DFT results

Formula & System & Method & Remark & Shorter of the two Ru-C distances involved in the reaction at the transition state [Å] & Longer reacting Ru-C distance at the transition state [Å] & Transition-state Ru–Ru separation at the reaction centre [Å] \\
\hline
Ru(0001) (clean surface) & reaction Ru(tmm)(CO)3 → Ru(tmm)(CO)2* + CO* (Ru(tmm)(CO)3 = tricarbonyl(trimethylenemethane)ruthenium) at a full inhibitor layer of trimethoxy(propyl)silane (bound by Si(nPr)(OMe)3 → SiC6H15O3* + ½ H2; 1.9 per nm²), supercell area of 1.57 nm² & r²SCAN+rVV10 & the inhibitors move aside, over an unknown barrier & 1.87 & 2.68 & 2.79 \\